When Sc7Zr6B16 in R-3m, rhombohedral is calculated with r²SCAN, the E_f is -0.8 eV/atom.
When Cd2Mn3O8 in C2/m, monoclinic is calculated with GGA-PBEsol, the crystal density is 5.97 g/cc.
When YNiGa4 in Cmcm is calculated with r²SCAN, the volume per atom is 17 Å³/atom.
When BeNi2OF4 in I41/amd, tetragonal is calculated with a test of r2SCAN+U's magnetic order (no splitting calculated), the average altermagnetic spin splitting (HSE06) is 0.000 eV.
We ran r²SCAN on K3SbO4 in Pmn21 and found that its volume per atom is 22 Å³/atom.
When hexagonal GeSb2Te4 in R-3m, rhombohedral is calculated with HSE06, the calculated minimum direct band gap is 0.42 eV.
When La8I7 in P-6m2, hexagonal is calculated with r2SCAN+rVV10, the E_f is -1.1 eV/atom.
When YBr3 in R-3 is calculated with r2SCAN+rVV10, the volume per atom is 34 Å³/atom.